Compound	Symmetry	System	Theory	Theoretical gap between filled and empty levels [eV]
GaIn3As4	No. 156	Ga(In)[0] (site 2 of 3), 32-atom supercell	vdW-DF3-opt1	0.000
In2Ga2PAs3	C2	Te substituting for As (site 1 of 2), 1 in 12	HSE06 hybrid DFT	0.000